Computed values

1. quartz (silica) in P3_221, nitrogen atom occupying an oxygen lattice site complexed with a lithium interstitial, total spin moment of 1 μB in the -1 charge state and 0 μB in the -2 charge state, with a metastable structure in the -2 charge state: DFT (r2SCAN) (remark: one charge is never the lowest (negative U); the pair isn't bound at some charges; such energies were too low in their lab check) vertical optical ionization energy, electron to the conduction band, initial charge state -2 2.49 eV, vertical PL energy, valence band hole captured by the defect at q = -2 4.12 eV
2. rutile (titanium dioxide), palladium atom occupying a titanium lattice site, N↑ − N↓ equivalent to 1 μB at q = +1 and 0 μB at q = 0: hybrid DFT (HSE06) (remark: the same atoms are lower as another defect; depends on the cell's size; the host also self-traps holes; such energies were too low in their lab check) vertical optical transition energy for hole ionization at q = +1 1.40 eV
3. hexagonal lanthanum oxide, chromium atom occupying a lanthanum lattice site, N↑ − N↓ equivalent to 1 μB at q = +2 and 2 μB at q = +1: HISS (remark: the host also self-traps holes; such values missed their lab check) vertical optical transition energy for hole ionization at q = +2 2.78 eV
4. wurtzite BeO in P63mc, interstitial H, net spin 0 μB at charge +1 and 1 μB at charge 0, in a metastable form at charge 0: hybrid DFT (HSE06) (remark: one charge is never the lowest (negative U); such energies were too low in their lab check) vertical optical ionization energy, electron to the conduction band, initial charge state 0 6.19 eV, vertical PL energy, valence band hole captured by the defect at q = 0 3.37 eV
5. rhombohedral LaAlO3 in R-3c, N on O's site, net spin 0 μB at charge +3 and 1 μB at charge +2, in a metastable form at charge +2: DD-r2SCAN (remark: it has rearranged away from the named sites; one charge is never the lowest (negative U); such values missed their lab check) vertical optical ionization energy, electron to the conduction band, initial charge state +2 2.78 eV, vertical PL energy, valence band hole captured by the defect at q = +2 3.46 eV
6. diamond cubic silicon, substitutional gallium complexed with substitutional tellurium, N↑ − N↓ equivalent to 0 μB at q = +1 and 1 μB at q = 0: hybrid DFT (HSE06) (remark: depends on the cell's size; such energies were too low in their lab check) vertical optical ionization energy, electron to the conduction band, initial charge state 0 0.08 eV, vertical PL energy, valence band hole captured by the defect at q = 0 1.06 eV, vertical optical transition energy for hole ionization at q = +1 1.10 eV
7. monoclinic hafnium oxide, carbon atom occupying an oxygen lattice site complexed with an oxygen vacancy defect, O sites with 4 Hf ligands, mean bond length 2.20 Å, and 3 Hf ligands, mean bond length 2.08 Å, net spin moment 1 μB when the charge is -1 and 0 μB when it is -2, metastable geometry at charge -2: HISS (remark: such values missed their lab check) vertical optical ionization energy, electron to the conduction band, initial charge state -2 1.97 eV
8. ordered Hf0.5Zr0.5O2 in Pc, scandium atom occupying a hafnium lattice site complexed with an oxygen vacancy defect, O site, 2 Hf + 1 Zr neighbours at a mean 2.11 Å, net moment 1 μB at charge +2 and 0 μB at charge +1: DFT (r2SCAN) (remark: one charge would lose its carrier to a band; the host also self-traps holes; such energies were too low in their lab check) vertical optical transition energy for hole ionization at q = +2 0.85 eV
9. rutile tin dioxide in P4_2/mnm, carbon atom occupying an oxygen lattice site, net spin moment of 0 μB for the +4 charge state and 1 μB for the +3, metastable (not ground-state) structure at +4 and +3: HISS (remark: it has rearranged away from the named sites; one charge is never the lowest (negative U); the same atoms are lower as another defect; an unsure charge correction; such values missed their lab check) vertical optical ionization energy, electron to the conduction band, initial charge state +3 3.01 eV, vertical PL energy, valence band hole captured by the defect at q = +3 1.04 eV
10. cubic Y2O3 in Ia-3, N on O's site, net spin 0 μB at charge +1 and 1 μB at charge 0: DFT (r2SCAN) (remark: one charge is never the lowest (negative U); the spin is unsure; the host also self-traps holes; such energies were too low in their lab check) vertical optical transition energy for hole ionization at q = +1 4.65 eV
11. Si2N2O in Cmc21, Bi on Si's site, net spin 0 μB at charge -1 and 1 μB at charge -2: hybrid DFT (HSE06) (remark: it has rearranged away from the named sites; one charge is never the lowest (negative U); such energies were too low in their lab check) vertical optical ionization energy, electron to the conduction band, initial charge state -2 1.85 eV, vertical PL energy, valence band hole captured by the defect at q = -2 4.74 eV
12. 3C-silicon carbide in F-43m, nitrogen interstitial, N↑ − N↓ equivalent to 1 μB at q = 0 and 0 μB at q = -1: DFT (r2SCAN) (remark: one charge would lose its carrier to a band; such energies were too low in their lab check) vertical optical ionization energy, electron to the conduction band, initial charge state -1 0.63 eV, vertical PL energy, valence band hole captured by the defect at q = -1 1.09 eV
13. zinc blende gallium arsenide, sulfur atom occupying an arsenic lattice site complexed with an arsenic vacancy defect, N↑ − N↓ equivalent to 0 μB at q = 0 and 1 μB at q = -1: HISS (remark: the same atoms are lower as another defect; it has rearranged away from the named sites; such values missed their lab check) vertical optical ionization energy, electron to the conduction band, initial charge state -1 1.42 eV, vertical PL energy, valence band hole captured by the defect at q = -1 0.30 eV
14. β-Ga2O3 in C2/m, Sb on Ga's site, on the Ga site with 6 O neighbours at a mean 2.00 Å, net spin 1 μB at charge +1 and 0 μB at charge 0: hybrid DFT (HSE06) (remark: one charge is never the lowest (negative U); such energies were too low in their lab check) vertical optical ionization energy, electron to the conduction band, initial charge state 0 2.10 eV
15. baddeleyite (zirconia), copper atom occupying a zirconium lattice site, N↑ − N↓ equivalent to 3 μB at q = +2 and 2 μB at q = +1: HISS (remark: the same atoms are lower as another defect; the spin is unsure; the host also self-traps holes; such values missed their lab check) vertical optical transition energy for hole ionization at q = +2 2.26 eV
16. bixbyite indium oxide in Ia-3, tellurium atom occupying an oxygen lattice site, N↑ − N↓ equivalent to 1 μB at q = +1 and 0 μB at q = 0: DFT (r2SCAN) (remark: one charge is never the lowest (negative U); such energies were too low in their lab check) vertical optical ionization energy, electron to the conduction band, initial charge state 0 1.07 eV